Computed values

At the TM level, Pd<sub>Ca</sub> in scheelite-type calcium molybdenum oxide (1 out of 4) shows a total spin moment per cell of 2 μB and a highest spin magnetic moment among all atomic sites of 1.352 μB.
According to PBEsol+SOC, Ta substituting for Lu in scheelite-type LuVO4 (I41/a) (1 in 4) has a total spin moment per cell of 1.988 μB, a highest spin magnetic moment among all atomic sites of 0.795 μB and a largest single-atom μ<sub>orb</sub> (magnitude) of 0.014 μB.
According to WC, H<sub>i</sub>[0] in LaCrP<sub>2</sub>O<sub>8</sub> (P-3) (36-atom supercell) has a total spin moment per cell of 10 μB and a highest spin magnetic moment among all atomic sites of 3.611 μB.
At the r2SCAN meta-GGA level, V<sub>Si</sub>[0] (site 2 of 2) in SnSi<sub>2</sub>Ge<sub>3</sub> (P6<sub>3</sub>mc) (36-atom supercell) (remark: doubtful) shows a total spin moment per cell of 0.375 μB and a highest spin magnetic moment among all atomic sites of 0.039 μB.
According to DFT (PBEsol), W<sub>Si</sub> in indium pyrosilicate (In<sub>2</sub>Si<sub>2</sub>O<sub>7</sub>) (C2/m) (25% W doping) (remark: doubtful: the moment doesn't fit the electron count, so bands are partly filled on this k-mesh) has a total spin moment per cell of 1.531 μB and a highest spin magnetic moment among all atomic sites of 0.582 μB.
At the r2SCAN meta-GGA level, V substituting for Sb (6-fold site) in Sb4Te3 (R-3m) (1 in 16) (remark: doubtful: the moment doesn't fit the electron count, so bands are partly filled on this k-mesh) shows a total spin moment per cell of 2.663 μB and a highest spin magnetic moment among all atomic sites of 2.495 μB.
According to r2SCAN+rVV10, Mg<sub>i</sub>[0] in MgNiF<sub>5</sub> (C2/c) (28-atom supercell) (remark: not the ground state) has a total spin moment per cell of 8 μB and a highest spin magnetic moment among all atomic sites of 1.966 μB.
According to r2SCAN+D3(BJ), Se<sub>Ga</sub>[0] (site 3 of 3) in In<sub>5</sub>Ga<sub>3</sub>TeSe<sub>7</sub> (Pm) (32-atom supercell) has a total spin moment per cell of 1 μB and a highest spin magnetic moment among all atomic sites of 0.424 μB.
At the HSE12s level, Sn<sub>Pb</sub> in Pb<sub>2</sub>FeNbO<sub>6</sub> (I4/mmm) (1 out of 6) (remark: not the ground state) shows a total spin moment per cell of 15 μB and a highest spin magnetic moment among all atomic sites of 4.296 μB.
At the DFT (PBEsol) level, Ru<sub>Nb</sub> in fergusonite lanthanum orthoniobate (C2/c) (1 out of 4) shows a total spin moment per cell of 1 μB and a highest spin magnetic moment among all atomic sites of 0.504 μB.
At the DFT (PBEsol) level, Sn<sub>Bi</sub> in SrAgBiSe<sub>3</sub> (P2<sub>1</sub>/m) (1 out of 4) (remark: doubtful) shows a total spin moment per cell of 0.147 μB and a highest spin magnetic moment among all atomic sites of 0.026 μB.
According to optB88-vdW, a neutral Ca vacancy in RbCaCl3 (R3c) (40-atom cell) has a total spin moment per cell of 1.994 μB and a highest spin magnetic moment among all atomic sites of 0.236 μB.
According to r2SCAN meta-GGA, Cr<sub>Ge</sub> in Ga<sub>2</sub>GeO<sub>5</sub> (Pnnm) (1 out of 4) has a total spin moment per cell of 2 μB.
At the DFT (PBEsol) level, V<sub>P</sub>[0] (site 6 of 6) in Ga<sub>3</sub>Al<sub>5</sub>P<sub>8</sub> (Amm2) (32-atom supercell) (remark: doubtful) shows a total spin moment per cell of 1 μB.
According to DFT (PBEsol), a neutral O vacancy (3-fold site) in MnWO4 (Cmcm) (36-atom cell) (remark: not the ground state) has a total spin moment per cell of 30 μB and a highest spin magnetic moment among all atomic sites of 4.167 μB.
According to r2SCAN meta-GGA, a neutral Pb-on-Cr antisite in K2PbCr2O8 (R-3m) (26-atom cell) has a total spin moment per cell of 2 μB and a highest spin magnetic moment among all atomic sites of 0.454 μB.
At the DFT (PBEsol) level, Y<sub>Ta</sub>[0] in yttrium orthotantalate (YTaO<sub>4</sub>) (Pmn2<sub>1</sub>) (24-atom supercell) shows a total spin moment per cell of 2 μB and a highest spin magnetic moment among all atomic sites of 0.371 μB.
At the r2SCAN meta-GGA level, Se at the I position (SeI) in FrICl2 (R-3m, no. 166) (on 1 of 8 sublattice sites) shows a total spin moment per cell of 1 μB and a highest spin magnetic moment among all atomic sites of 0.475 μB.
According to PBEsol+D3(BJ), Pb substituting for As in a sheet of AsP3 (1 in 12) has a total spin moment per cell of 1 μB and a highest spin magnetic moment among all atomic sites of 0.094 μB.
At the DFT (PBEsol) level, Ge<sub>P</sub> in beta′-lithium nickel phosphate (1 out of 6) (remark: doubtful: the moment doesn't fit the electron count, so bands are partly filled on this k-mesh) shows a total spin moment per cell of 12.09 μB and a highest spin magnetic moment among all atomic sites of 1.598 μB.
At the TASK level, Rh<sub>Si</sub> (4-fold site) in γ-trisilicon tetranitride (4.17% Rh doping) shows a total spin moment per cell of 1.023 μB and a highest spin magnetic moment among all atomic sites of 0.627 μB.
At the DFT (PBEsol) level, C<sub>N</sub> (site 2 of 2) in Ga<sub>4</sub>N<sub>3</sub>P (I-42m) (8.33% C doping) (remark: doubtful) shows a total spin moment per cell of 0.333 μB and a highest spin magnetic moment among all atomic sites of 0.097 μB.
At the r2SCAN+rVV10 level, a neutral In vacancy (site 1 of 2) in ScIn4GaN6 (P3) (36-atom cell) shows a total spin moment per cell of 3 μB and a highest spin magnetic moment among all atomic sites of 0.707 μB.
According to r2SCAN meta-GGA, Li<sub>i</sub>[0] in Ca<sub>6</sub>PtO<sub>8</sub> (Fm-3m) (30-atom supercell) has a total spin moment per cell of 0.999 μB, a highest spin magnetic moment among all atomic sites of 0.546 μB and a 50th-percentile optical transition energy of 7.791 eV.